Calculated properties

Si44O66 model of amorphous SiOₓ with x = 1.5, reaction Si-O + H2O → Si-OH + H-O of one molecule with one Si-O bond, one bond picked for low TS energy, r = 1.65 Å, attacked Si coordination: 3 O + 1 Si, leaving O coordination: 2 Si, angle at leaving atom: 121°
functional: r2SCAN+rVV10
remark: this method missed its lab check on reaction energies; the glass is a bond-switching model
ΔrG at 25 °C and gas partial pressures of 1 bar each: 0.33 eV
ΔrG at 400 °C and gas partial pressures of 1 bar each: 0.95 eV
ΔrG at 900 °C and gas partial pressures of 1 bar each: 1.72 eV

the reaction BC* → B* + C* on Rh(211)
functional: RPBE//rev-vdW-DF2
activation energy from the adsorbed reactant: 0.46 eV

InGaZnO4 (amorphous), O atom (of a hydroxyl; neighbours Ga at 2.02 Å (which has 5 O), Zn at 2.02 Å (5 O), Ga at 2.08 Å (5 O); H at 0.970 Å; 0.97 Å from the defect) at interstitial H (charge +1; as a hydroxyl; nearest metals Ga at 2.4 Å, Ga at 2.7 Å, Zn at 2.7 Å, Ga at 2.8 Å and Ga at 3.2 Å), broadened by 1 eV, energy scale aligned to the experimental peak of ZnO
functional: r2SCAN with a full core hole
remark: such values missed their lab check; a learned potential made the glass; includes a lasting rearrangement of the glass
oxygen K-edge photoabsorption onset (defined by σ reaching 0.25 Mb): 534.15 eV
normalized first moment of the O K-edge XAS spectrum over 528–548 eV: 539.83 eV
1st peak energy in O K-XANES (of 2 peaks): 536.3 eV
O K-edge absorption peak energy (2nd of 2 peaks): 542.8 eV

Pd + Re system (two neutral atoms in free space), ΔE = E_pair − ΣE_atom, lowest electronic state identified
functional: scalar-relativistic r2SCAN
remark: not checked against measurements; lacks spin-orbit coupling, which matters here
two-body interaction energy at 1.1 Å separation: 148.0 eV
two-body interaction energy at 1.2 Å separation: 90.73 eV
two-body interaction energy at 1.3 Å separation: 55.42 eV
two-body interaction energy at 1.4 Å separation: 33.66 eV
two-body interaction energy at 1.5 Å separation: 20.33 eV
two-body interaction energy at 1.6 Å separation: 11.93 eV

cubic Si (Fd-3m), cleavage along a (111) plane decorated with N interstitials, N areal density 1.95 nm⁻², i.e. 1 per 4 in-plane primitive cells, uncharged cell, interlayer spacing 2.36 Å at the cut
functional: r2SCAN+rVV10 on r2SCAN geometries
remark: not checked against measurements; may depend on the slab's thickness; less certain, as the guest may lift the face's reconstruction
relaxed ΔW_sep per N atom (bulk-to-surface E_seg, negative if embrittling): -1.51 eV
relative change in relaxed W_sep vs. the pure crystal: -14.3 %
energy per unit cross-sectional area to cleave into two relaxed surfaces: 2.83 J m⁻²

(101)-oriented α-cristobalite SiO2 with 4.9 single surface silanol groups per square nanometer, etch step (*O)3GeF + HCl(g) → (*O)2GeClF + *OH (HCl breaking the Ge-O back bond; Ge in place of the reacting Si atom), computational cell spanning 1.63 nm² in the surface plane
functional: rev-vdW-DF2//r2SCAN+rVV10
remark: r2SCAN+rVV10 missed its lab check on barriers
activation energy from the adsorbed state: 0.78 eV
TS energy relative to isolated reactants: 0.52 eV
reverse barrier height: 0.48 eV
overall reaction barrier, taken as the greatest climb from any state to one after it: 0.78 eV

W (110), bare, reaction SiMe3Cl → SiMe3* + Cl* (SiMe3Cl = chlorotrimethylsilane), 1.13 nm² supercell, gas pressure 10 Pa
functional: transition-state theory on optB88-vdW//r2SCAN+rVV10
remark: r2SCAN+rVV10 missed its lab check on sticking probabilities
lg(r_net / s⁻¹) per site, competing pathways excluded, T = 150 °C: 1.4
lg(r_net / s⁻¹) per site, competing pathways excluded, T = 250 °C: 1.2
lg(r_net / s⁻¹) per site, competing pathways excluded, T = 350 °C: 0.9
lg(r_net / s⁻¹) per site, competing pathways excluded, T = 450 °C: -0.6

bare (110)-oriented molybdenum surface, ordered monolayer of the phosphonic acid C6H7O3P (R-PO(OH)2 → RPO3H* + ½ H2, R = phenyl), surface density 4.09 molecules per nm², 2 in each cell
functional: rev-vdW-DF2
mean count of surface attachment bonds: 3 per molecule
average adsorbate–substrate bond length d(O–Mo): 2.27 angstrom

a free-standing (100) film of 6 cation layers cut from antipolar orthorhombic (Pbca) HfO2, indexed on a 10.0 × 5.2 × 5.0 Å cell, at +1.5% biaxial strain, bare
functional: r2SCAN+rVV10
remark: the same calculation in HSE06 missed its lab check; it may have no barrier to the lower form; only metastable; the k-mesh can miss a band edge
bulk-referenced ionization potential (average of the two surfaces): 8.07 eV

Ag(111) with 0.9 Cl per nm² on its terrace, etch step *Ag + *Cl → AgCl(g) (the Ag is an adatom, and takes Cl from the terrace), 1.15 nm² cell
functional: r2SCAN+rVV10
remark: not checked against measurements
reaction energy to the separated products: 2.46 eV
reaction energy to the adsorbed products, before desorption: 0.02 eV
E_des of the gaseous product: 2.44 eV

aluminum-doped 3C-SiC (F-43m) with [Al_C] = 7.6×10²⁰ cm⁻³ (1.56% of that sublattice), neutral dopants in a periodic supercell, undoped r2SCAN lattice parameters, without SOC
functional: LAK on r2SCAN geometries
remark: not checked against measurements
shift upon doping of the lowest component of the split minority-spin CBM: -0.090 eV
spectral weight (SW) of the lowest-energy minority-spin level arising from CBM splitting: 31 %
ΔE on doping, 2nd-lowest split CBM level (minority spin): 0.041 eV
spectral weight of the next-to-lowest minority-spin level formed by the splitting of the bottom of the conduction band: 66 %

amorphous Al2O3 with 7.2 OH groups/nm², C atom (bonded to H, N and C; one of 2 alike) of intact adsorbed pyridine, adsorbate coverage of 0.90 per nm²
functional: HSE06 ΔSCF on r2SCAN+rVV10 geometries
remark: one small patch, and a learned potential made the glass; the surface is metastable, as it has a lower form; less sure, as electrons probably drifted into a level that the hole pulls down
C 1s core-level binding energy (CLBE, from the surface's pre-adsorption vacuum level, aligned to one measured peak): 291.69 eV

Co(CH2CHCH2)(CO)3 on Al/Co-terminated CoAl(110) with 6.3 preadsorbed CH3 per nm², 1.6 nm² of surface per periodic cell
functional: RPBE//rev-vdW-DF2
remark: the same calculation in rev-vdW-DF2 missed its lab check on clean surfaces; the program warned about an electronic state
E_ads (negative if bound): 0.33 eV

the gas-phase dissociation BBrI2⁺ (rearranged) → BBrI⁺ + I
functional: ωB97M-V//ωB97X-D3(BJ)
remark: not checked against measurements
ΔE_diss(0 K): 0.89 eV

electron-impact dissociative attachment of SiHFI gas forming SiFI and H⁻
functional: r2SCAN-D4//ωB97X-D3(BJ)
remark: not checked against measurements
thermodynamic threshold (T = 0 K): 1.48 eV

the reaction PFO* → PO* + F* on Ru(0001)
functional: rev-vdW-DF2
remark: not checked against measurements
ΔEr (each adsorbed species calculated separately): 0.20 eV

loss of one I atom from adsorbed SiH2I2 to the surface, forming SiH2I* and I*, on Si-terminated CoSi2(111)
functional: harmonic transition-state theory on optB88-vdW//rev-vdW-DF2
remark: the same calculation in rev-vdW-DF2 missed its lab check on barriers
lg(k_fwd/s⁻¹) at 200 °C: 7.8
lg(k_fwd/s⁻¹) at 300 °C: 8.6
lg(k_fwd/s⁻¹) at 400 °C: 9.2
lg(k_rev/s⁻¹) at 300 °C, site-normalised, unit coverages: -1.4
log10 of the fraction of gas-phase collisions with the surface that lead to reaction at 300 °C: -3.1

ZrSi2 (Cmcm), 0.2 at.% excess Zr
functional: PBEsol + transition-state theory with r2SCAN vibrations
remark: the same calculation in r2SCAN missed its lab check on diffusion in compounds; a lower path may exist
Ea of Zr net-transport diffusivity (not tracer) at 300 °C, ∥ c: 2.04 eV
log10 D_Zr (cm²/s) at 100 °C, ∥ c, net transport, not tracer: -32.0
log10 D_Zr (cm²/s) at 300 °C, ∥ c, net transport, not tracer: -22.3
log10 D_Zr (cm²/s) at 400 °C, ∥ c, net transport, not tracer: -19.6

[Fe(NH3)(H2O)5]³⁺ in aqueous solution, octahedral sextet, five unpaired electrons
functional: B3LYP-D4/C-PCM with 12 explicit outer waters
average Fe–N distance for coordinated ammonia: 2.133 angstrom
d_avg(Fe–OH₂): 2.041 angstrom
count of donated hydrogen bonds to outer-sphere water: 11
H-bond count with outer waters (solute as acceptor): 1

aqueous-phase scission of the scandium–oxygen bond in Sc(OH)2(H2O)-OSc(OH)2(H2O) (a molecular model for Sc2O3) by the HF2⁻ ion, pathway with the entering group first bound to the metal, at 1 M etchant with 3 more explicit waters
functional: ωB97M-V/SMD//B3LYP-D4
remark: this method missed its lab check; includes the metal's uptake of water; the metal may hold too few waters; forms with a further bridge, which can be much lower, were left out
reactant-complex free energy at 25 °C, referenced to the free reactants: -52.2 kJ mol⁻¹
G(TS1) − G(separated reactants) for Sc–F formation at 25 °C: -24.0 kJ mol⁻¹
Gibbs energy change at 25 °C from the separated reactants to the first intermediate (bond uncleaved, metal bearing a new group other than water): -110.6 kJ mol⁻¹
Gibbs energy of the Sc–F bond-forming transition state (TS2) at 25 °C measured from the reactants at infinite separation: -71.3 kJ mol⁻¹
relative Gibbs energy ΔG of INT2 (bond uncleaved, incoming non-water group bound to the metal, 25 °C, separated reactants as zero): -138.4 kJ mol⁻¹
Gibbs free energy change at 25 °C from the separated reactants to the third transition state (2 H transfers): -94.7 kJ mol⁻¹

substitutional In at a site 2.1 Å below the Cu(111) surface
functional: rev-vdW-DF2
height of the indium atom over the uppermost atoms of the pristine surface: -1.97 angstrom
In displacement from the ideal lattice site: 0.09 angstrom
nearest-neighbor In–Cu distance: 2.61 angstrom
Bader charge on In: 0.40 e
largest atomic displacement in the host lattice: 0.22 angstrom

tetragonal (P42/nmc) Hf0.5Zr0.5O2 with La on 3.12% of the cation sites, Y on 3.12% of the cation sites and compensating vacancies on 1.56% of the O sites, stress-free, one quasi-random Hf15Zr15LaYO63 cell
functional: hybrid DFT (HSE06)
remark: the same calculation in r2SCAN+rVV10 missed its lab check; the tetragonal cell is distorted, and is tetragonal only on average; the cell is held, and may deform if free; linear only in small fields
mean strain-clamped static permittivity, electronic plus ionic: 38.8
smallest principal static relative permittivity, strain-clamped: 20.9
middle eigenvalue of the static dielectric tensor at fixed strain: 41.8
ε_max^S (static, largest principal value): 53.8

entrance-channel complex of the gas-phase ZrCl4 + CH3OH → Zr(CH3O)Cl3 + HCl protolysis, multiplicity: singlet
functional: r2SCAN-D4//ωB97X-D3(BJ)
remark: not checked against measurements
enthalpy minus the summed enthalpies of the isolated reactants, all at 298 K: -74.2 kJ mol⁻¹

Mg-doped rutile TiO2 with 1 Mg replacing Ti and 2 interstitial H per 8 formula units, lowest-energy configuration found, relaxed at zero stress, space group Cm, ideal rutile axes a ≤ b, single domain, clamped, 0 K
functional: DFT (LDA)
remark: the same calculation in r2SCAN+rVV10 missed its lab check; undoped rutile TiO2 comes out much too soft
lowest principal static dielectric constant: 44.6
intermediate principal static dielectric constant: 46.9
static dielectric constant εs (largest principal component): 84.6

regular Ge-Ge bonding site near the interface of Ge(001) with GeO2, 1.1 Å into the Ge from interface 1, total charge 0, reaction: Ge-Ge + H2 → Ge-H + H-Ge
functional: r2SCAN+rVV10
remark: one path at one site in one model; the reactants have a lower arrangement; not checked against measurements
initial-state energy on the reaction path, measured from the bare neutral site and isolated H2: 0.62 eV

freestanding monolayer h-BN with Ga substituted at the N site
functional: hybrid DFT (HSE06)
remark: depends on the cell's size; a lower bound, as the guest's own compounds aren't counted; not checked against measurements
defect formation energy in the neutral charge state, B-rich limit, elemental solid Ga reference: 6.09 eV
defect formation energy in the neutral charge state, N-rich limit, elemental solid Ga reference: 8.76 eV

free-standing (111) slab of monoclinic (P21/c) ZrO2 with 5 cation layers, adsorbate density 4 HF/49 Å² on each face
functional: r2SCAN+rVV10
remark: not checked against measurements; sensitive to the arrangement of H; the k-mesh can miss a band edge
Eea relative to the bulk conduction-band edge (mean of both sides): 3.71 eV

bixbyite Dy2O3, N_i
functional: hybrid DFT (HSE06)
remark: a lower state may be missing; this method missed its lab check on levels
zero-phonon transition energy for hole capture by the q = -1 defect: 2.95 eV
Franck-Condon shift dFC for capture of a hole by a center of charge -1: 1.42 eV
mean phonon energy ħω for hole capture at q = -1: 76 meV
lower bound on the Huang–Rhys factor S for hole capture in charge state -1: 18.6
classical hole capture barrier (q = -1): 0.41 eV
luminescence band maximum for radiative capture of a hole by the defect with charge -1: 1.53 eV

amorphous Si3N4 with 4.3 NH2 and 4.3 NH per nm², surface N atom (bonded to H and Si, and to Hf of the adsorbate; 0.7 Å below the adsorbate-free surface's top heavy atom) beside reacted HfI4 (split into HfI3 (on N) and I (on Si)), coverage 0.86 per nm²
functional: PBEsol ΔSCF on r2SCAN+rVV10 geometries
remark: its lab check passed, but had no case like this; one small patch, and a learned potential made the glass; the surface is metastable, as it has a lower form; other products may be lower
N 1s core-level binding energy (CLBE, from the surface's pre-adsorption vacuum level, aligned to one measured peak): 400.66 eV
ΔBE(N 1s) vs. the substrate peak: -0.50 eV

decomposition of adsorbed SiH2Cl2 to adsorbed SiH2Cl and adsorbed Cl on silicon-terminated C54 TiSi2(111) with 8.8 preadsorbed bromine atoms per square nanometer, 1.36 nm² of surface per periodic cell
functional: optB88-vdW//rev-vdW-DF2
remark: the same calculation in rev-vdW-DF2 missed its lab check on clean surfaces' barriers; the layer has a lower arrangement that the search missed; the surface itself rearranges; counts from the reactant's rearranged layer; the top may be too high, as its layer is in a higher form than the reactant's; the search may have missed a lower arrangement of the layer; may include a further rebuilding of the surface; the layer is metastable; only an estimate, as no saddle converged
ETS relative to the gas-phase reactant: 2.57 eV

SiH2I2* -> SiHI2* + H* on IrSi(011) with Si termination, in the b < a < c setting
functional: harmonic transition-state theory on optB88-vdW//rev-vdW-DF2
remark: the same calculation in rev-vdW-DF2 missed its lab check on barriers; it probably has a faster way to split
lg(k_fwd/s⁻¹) at 200 °C: 11.7
lg(k_fwd/s⁻¹) at 300 °C: 11.8
lg(k_fwd/s⁻¹) at 400 °C: 11.9
lg(k_rev/s⁻¹) at 300 °C, site-normalised, unit coverages: -1.0
log10 of the fraction of gas-phase collisions with the surface that lead to reaction at 300 °C: 0.0

gas-phase dissociative ionization e⁻ + SbPhCl2 → SbPhCl⁺ + Cl + 2 e⁻
functional: r2SCAN-D4//ωB97X-D3(BJ)
remark: not checked against measurements
thermodynamic threshold (T = 0 K): 10.74 eV